formula, functional, remark, result
Ba/CdTe(001) interface, r2SCAN with HSE06 band edges, this method failed a lab check: a barrier's change between two contacts on one III–V crystal; this method failed a lab check: a barrier's change between two nitrides or other such compounds on Si or Ge, n-type barrier height -0.60 eV; p-type barrier height 1.84 eV
"F-43m InP(110) on P-4m2 AlInAs2(100) [zincblende (110)], fit 3", r2SCAN+rVV10, this method missed its lab check, valence band offset ΔEv (positive if lower in AlInAs2) -0.20 eV; conduction band offset ΔEc (positive if lower in AlInAs2) -0.28 eV
"chalcopyrite MgGeAs2(100)/tetragonal CdGeAs2(100) junction, lattice match 2", r2SCAN+rVV10, not checked against measurements, valence band offset ΔEv (positive if lower in CdGeAs2) -0.38 eV; conduction band offset ΔEc (positive if lower in CdGeAs2) 0.72 eV
YRh5/AlGaN2(0001) interface, r2SCAN with HSE06 band edges, this method failed its lab check, n-type barrier height 2.20 eV; p-type barrier height 1.98 eV